In2Sn2Sr3 in Immm, Ge_Sn, substituted fraction x = 1/10 | r2SCAN | cell parameter a: 4.596 Å | b: 5.000 Å | lattice parameter c: 20.61 Å | average bond length at the dopant site (2 nearest neighbors): 2.729 Å | ΔV/V (per-atom volumes): -1.020 %
monoclinic indium orthovanadate in C2/m, Hg_In (site 1 of 2), substituted fraction x = 1/4 | LDA (remark: doubtful: it includes the strain energy of another functional's geometry) | ΔE_sub: 4.8 eV